First-principles data

We ran PBE+U on Li2Y2Mn3O10 (No. 139) and found that its unit-cell edge length a is 3.750 Å and its unit-cell parameter c is 25.89 Å.

We ran DFT-PBEsol on CoAuGe2 (No. 31) and found that its density of states N(E) averaged over approximately E_F ± 0.2 eV is 0.432 states/eV per atom.

When SnBiSbTe4 (No. 160) is calculated with DFT (LDA), the volume is 31.7 A^3/atom.

Experimentally, Ni (fcc, Fm-3m) at ambient pressure has a saturation moment per atom of 0.6 μB. When Ni (Fm-3m) (at 4.5 GPa) is calculated with DFT (LDA), the net magnetization is 0.60 μ_B/atom.

We ran DFT-PBE on VSe (No. 63) (+3% biaxial strain in the (001) plane) and found that its net magnetization is 0.00 μ_B/atom.

We ran DFT (LDA) on PbOsPAs (No. 156) and found that its heat of formation is 0.27 eV atom⁻¹.

We ran MACE-MPA-0 (machine-learned potential) on SrMg2As2 (No. 164) and found that its volume is 25.4 A^3/atom.

We ran DFT-PBE on MgCd2BeTe4 (No. 8) and found that its crystallographic density D_x is 4.973 g cm⁻³, its mean nearest-neighbor separation is 2.653 Å, its unit-cell edge length a is 14.88 Å, its b-axis lattice constant is 4.460 Å, its unit-cell parameter c is 7.838 Å and its conventional unit-cell parameter β is 99.39 °.

When MgLa2SiO6 (No. 123) is calculated with DFT-PBEsol, the volume is 10.9 A^3/atom.

We ran DFT (LDA) on Ca2O (No. 166) and found that its density of states N(E) averaged over approximately E_F ± 0.2 eV is 0.642 states/eV per atom and its average v_F is 2.402 10⁵ m/s.

We ran rigid-ion Morse (force field) on wurtzite MgO (No. 186) (+2% biaxial strain in the (10-10) plane, other dimensions held) and found that its softest optical mode frequency at q = 0 (negative if unstable) is 156.4 1/cm.

We ran PET-OMAD-S (machine-learned potential) on Sc2ZnSi (No. 123) (at 1.5 GPa) (remark: doubtful: it relaxed to a cell whose proportions differ from the given one's by over 8%) and found that its volume is 17.1 A^3/atom.

When ordered Mg0.5Cd0.25Zn0.25O (No. 156) (+3.6% biaxial strain in the (11-20) plane) is calculated with PET-OMat-S (machine-learned potential), the E(ε) − E(0) is 18.08 meV/atom and the average in-plane stress (tensile positive) is 6.172 GPa.

When Ta2NbCN2 (No. 156) is calculated with MS2, the density of states N(E) averaged over approximately E_F ± 0.2 eV is 0.396 states/eV per atom.

We ran DFT-PBEsol on K2AgFeH6 (P4/mmm) and found that its volume is 11.5 A^3/atom.

When ordered MoSSe0.5Te0.5 (No. 156) is calculated with PBE+D3(BJ), the calculated minimum direct band gap is 1.276 eV.